Computed values

Formula; Space group; Case; Functional; Result; lab value
Mg3(BO3)F3; P6_3/m; -; r2SCAN meta-GGA; "ρ_calc 3.02 g/cm^3; decomposition energy (negative if stable) -21 meV per atom; cohesive energy 5.59 eV atom⁻¹"; density 2.96 g/cm³ (nocerine)
Pd2Au7P; Amm2; spin-unpolarized; r2SCAN meta-GGA; "ρ_calc 15.99 g/cm^3; cohesive energy 3.64 eV atom⁻¹; DOS at the Fermi level 0.31 per eV per atom"; -
NaGaBr2Cl2; Cmcm; -; r2SCAN+rVV10; "ρ_calc 3.22 g/cm^3; decomposition energy (negative if stable) 17 meV per atom; cohesive energy 3.08 eV atom⁻¹"; -
CaLaAsTe; P3m1; -; DFT (PBE); "ρ_calc 4.95 g/cm^3; decomposition energy (negative if stable) 160 meV per atom; cohesive energy 4.33 eV atom⁻¹"; -
Ti2Rh; I4/mmm; -; r2SCAN meta-GGA; "ρ_calc 7.23 g/cm^3; decomposition energy (negative if stable) -47 meV per atom; cohesive energy 5.60 eV atom⁻¹; DOS at the Fermi level 0.40 per eV per atom"; Ti2Rh (phase not stated): density 6.76 g/cm³
Be4Al5Mo3O16; Pm; -; r2SCAN meta-GGA; "ρ_calc 4.64 g/cm^3; decomposition energy (negative if stable) 83 meV per atom; cohesive energy 6.18 eV atom⁻¹"; -
UMgOs2; Fm-3m; -; DFT (PBE); "ρ_calc 15.16 g/cm^3; decomposition energy (negative if stable) 161 meV per atom; cohesive energy 6.09 eV atom⁻¹; DOS at the Fermi level 1.48 per eV per atom"; -
Na2AuBi; F-43m; -; r2SCAN meta-GGA; "ρ_calc 8.22 g/cm^3; decomposition energy (negative if stable) 83 meV per atom; cohesive energy 2.33 eV atom⁻¹; DOS at the Fermi level 0.11 per eV per atom"; -
NiThTe; Pnma; -; r2SCAN+rVV10; "ρ_calc 10.10 g/cm^3; decomposition energy (negative if stable) 57 meV per atom; cohesive energy 5.49 eV atom⁻¹; DOS at the Fermi level 0.27 per eV per atom"; -
NaPt4Bi; F-43m; -; r2SCAN meta-GGA; "ρ_calc 15.28 g/cm^3; decomposition energy (negative if stable) 50 meV per atom; cohesive energy 4.61 eV atom⁻¹; DOS at the Fermi level 0.67 per eV per atom"; -
PdPtAg2Cd4; P4/mmm; -; r2SCAN+rVV10; "ρ_calc 11.49 g/cm^3; cohesive energy 3.04 eV atom⁻¹; DOS at the Fermi level 0.307 per eV per atom"; -
SrCaIrH5; P4/nmm; -; r2SCAN meta-GGA; "ρ_calc 5.26 g/cm^3; decomposition energy (negative if stable) 8 meV per atom; cohesive energy 3.54 eV atom⁻¹"; -
Cs5Ag2F8; Immm; -; DFT (PBE); "ρ_calc 4.22 g/cm^3; decomposition energy (negative if stable) 69 meV per atom; cohesive energy 3.29 eV atom⁻¹"; -
LiCo2H2; P-3m1; -; DFT (PBEsol); "ρ_calc 5.88 g/cm^3; DOS at the Fermi level 0.68 per eV per atom"; -
Ag2PbCu2Pd2O8; Fmmm; -; r2SCAN meta-GGA; "ρ_calc 6.69 g/cm^3; cohesive energy 3.76 eV atom⁻¹; DOS at the Fermi level 0.318 per eV per atom"; -
CaMg3VO5; R3m; -; r2SCAN meta-GGA; "ρ_calc 3.97 g/cm^3; decomposition energy (negative if stable) 57 meV per atom; cohesive energy 5.43 eV atom⁻¹"; -
TmAu3In2; P-3m1; -; DFT (PBE); "ρ_calc 12.95 g/cm^3; decomposition energy (negative if stable) 84 meV per atom; DOS at the Fermi level 0.36 per eV per atom"; -
Rh3B; P6322; -; r2SCAN meta-GGA; "ρ_calc 10.61 g/cm^3; decomposition energy (negative if stable) 127 meV per atom; cohesive energy 5.73 eV atom⁻¹; DOS at the Fermi level 1.23 per eV per atom"; -
RbMn4As3; P4/mmm; -; r2SCAN+rVV10; "ρ_calc 4.96 g/cm^3; decomposition energy (negative if stable) -52 meV per atom; cohesive energy 3.54 eV atom⁻¹"; -
NaSmSe2; Fd-3m; -; DFT (PBE); ρ_calc 5.09 g/cm^3; -
NiSbSe; P213; -; DFT (PBE); "ρ_calc 7.47 g/cm^3; decomposition energy (negative if stable) -21 meV per atom; cohesive energy 3.65 eV atom⁻¹; DOS at the Fermi level 0.48 per eV per atom"; -
CaBe2O3; Cmc21; -; r2SCAN meta-GGA; "ρ_calc 3.24 g/cm^3; decomposition energy (negative if stable) 48 meV per atom; cohesive energy 6.04 eV atom⁻¹"; -
Mn2Mo3O8; P63mc; -; r2SCAN+U; "ρ_calc 5.82 g/cm^3; decomposition energy (negative if stable) 64 meV per atom"; density 5.75 g/cm³ (pycnometry)
Rb2MoS3; Cmcm; -; r2SCAN+rVV10; "ρ_calc 3.59 g/cm^3; decomposition energy (negative if stable) 84 meV per atom; cohesive energy 3.90 eV atom⁻¹"; -
NbWCl6; C2; -; r2SCAN+U+rVV10; "ρ_calc 4.37 g/cm^3; decomposition energy (negative if stable) 64 meV per atom"; -
LiSmO2; C2/m; -; r2SCAN meta-GGA; "ρ_calc 6.62 g/cm^3; decomposition energy (negative if stable) 15 meV per atom"; LiSmO2 (δ, P21/c): density 6.64 g/cm³ (powder, from unit cell)
Fe3Pt; I4/mmm; -; r2SCAN meta-GGA; "ρ_calc 11.56 g/cm^3; decomposition energy (negative if stable) 27 meV per atom; cohesive energy 5.10 eV atom⁻¹; DOS at the Fermi level 0.68 per eV per atom"; -
Cu4TiSe4; P-42m; -; r2SCAN meta-GGA; "ρ_calc 5.58 g/cm^3; decomposition energy (negative if stable) 13 meV per atom; cohesive energy 3.95 eV atom⁻¹"; -
W2O2Te3Se4Cl8; Cc; -; r2SCAN+rVV10; "ρ_calc 4.69 g/cm^3; decomposition energy (negative if stable) 2 meV per atom; cohesive energy 3.61 eV atom⁻¹"; -
B2CO5; C2; spin-unpolarized; DFT (PBE); "ρ_calc 2.07 g/cm^3; cohesive energy 6.30 eV atom⁻¹"; -
Ta2S3; P-31m; -; r2SCAN+rVV10; "ρ_calc 8.69 g/cm^3; cohesive energy 6.40 eV atom⁻¹; DOS at the Fermi level 0.24 per eV per atom"; -
BaSrCo2O6; P4/mmm; -; r2SCAN meta-GGA; "ρ_calc 6.32 g/cm^3; decomposition energy (negative if stable) 144 meV per atom; cohesive energy 4.93 eV atom⁻¹; DOS at the Fermi level 0.53 per eV per atom"; -